DFT results

At the r2SCAN level, IrCoSi$_{2}$ (Pmn2$_{1}$) (remark: doubtful) shows a λ$_{ep}$ of 0.411 and a conduction-electron mean free path at 300 K of 3.068 nm.